{"compound": "SiGa", "space_group": "I-4m2", "method": "PW91", "density of states within about 0.2 eV of the Fermi level [states/eV per atom]": 0.454, "mean Fermi velocity [10⁵ m/s]": 11.19}